compound; case; theory; average nearest-neighbour interatomic distance [Å]; separation of the film's two opposite outermost atomic planes [Å]; minimum nearest-neighbour distance [Å]
rock-salt LaTe; (001) slab, 13.0 Å film; GGA-PBE; 3.209; 10.25; 3.150